Simulation summary

| Formula | Symmetry | Functional | Remark | Result |
|---|---|---|---|---|
| huntite-type YGa3(BO3)4 | R32 | r2SCAN | - | density 4.62 g/cm³; energy above competing phases 5 meV/atom; cohesive energy 6.17 eV/atom |
| tetragonal YPaO₄ | I4₁/amd, no. 141 | r²SCAN+rVV10 | - | bulk modulus 214 GPa |
| HfZrPd | P4/nmm | r2SCAN | - | density 10.61 g/cm³; energy above competing phases 0 meV/atom; cohesive energy 5.89 eV/atom; states at Fermi level 0.60 per eV per atom |
| cubic KNiCrF₆ | F4̄3m, no. 216 | r²SCAN+U | - | computed least direct gap 3.56 eV |
| trigonal Rb₂PtAs₂S₆ | P3̄, no. 147 | r²SCAN+rVV10 | - | density 4.32 g/cm³; energy above competing phases 5 meV/atom; cohesive energy 3.62 eV/atom |
| cubic NaRuO₃ | Fd3̄m, no. 227 | r2SCAN | - | largest atomic moment 1.41 μB; magnetisation 0.00 T; lead of parallel spins over the best other order -115.4 meV per magnetic atom |
| monoclinic La₂NiVO₆ | P2₁/c, no. 14 | r2SCAN | - | computed least direct gap 0.56 eV |
| orthorhombic Y₂ScBC₃ | Cmcm, no. 63 | r2SCAN | - | volume 14.2 Å³ per atom |
| tetragonal AlMoO(PO₄)₂ | P4/ncc, no. 130 | r²SCAN+U | - | largest atomic moment 0.43 μB; magnetisation 0.00 T; lead of parallel spins over the best other order -1 meV per magnetic atom |
| VTcCl6 | P-31m | r²SCAN+U | - | energy of formation -1.25 eV per atom |
| YFeI | P4/nmm | r²SCAN+rVV10 | the magnetic order is undecided | largest atomic moment 2.79 μB; magnetisation 0.00 T; size of the spin polarisation at Fermi level 0.0 %; lead of parallel spins over the best other order 0.0 meV per magnetic atom |
| monoclinic ZnCoMnO₃ | Cc, no. 9 | r2SCAN | - | energy of formation -1.53 eV per atom |
| orthorhombic MnBeB | Cmcm, no. 63 | r2SCAN | - | bulk modulus 227 GPa |
| monoclinic LiPd₂F₅ | C2/c, no. 15 | r2SCAN | - | net moment 0.00 μB per atom |
| EuAl2Te4 | I422 | PBE | - | largest atomic moment 6.94 μB; magnetisation 0.00 T; lead of parallel spins over the best other order -1 meV per magnetic atom |
| orthorhombic CsNaCuSb | Pbcm, no. 57 | r2SCAN | - | density 4.38 g/cm³; energy above competing phases 89 meV/atom; cohesive energy 2.40 eV/atom |